Simulation summary

DFT-r2SCAN run on Mn at the [1-210](10-12) STGB in hcp Ru (tilt axis [1-210], boundary plane (10-12)), solute at its minimum-energy site, area per solute 0.69 nm² finished: shortest Mn-Ru distance from the solute = 2.51 angstrom, Q_Bader(Mn solute) = 0.64 e, Hirshfeld magnetic moment of the manganese solute = 2.80 Bohr magnetons, V_Voronoi of the Mn solute = 12.7 Å³